First-principles data

* HfNb3CN3 (Pm-3m): DFT-LDA bulk modulus 335 GPa
* ZrRuAl2 (F-43m): r²SCAN hole mass (harmonic mean over directions) 0.451 m_e, shear modulus (Hill average) 47.39 GPa, Young's modulus (Hill average) 129.4 GPa, elastic constant C11 179.9 GPa, elastic constant C12 149.9 GPa